With optB88-vdW, we obtain for Al₅As₂N₃ (I4̄m2) (remark: doubtful: it includes the strain energy of another functional's geometry) a formation energy of -0.92 eV per atom.